DFT results

TlY₃ (space group R3̄m), Sn substituting for Tl, biaxial ε∥ = +0.75% on (111), doping level 1/9 | r²SCAN | substitution energy -0.87 eV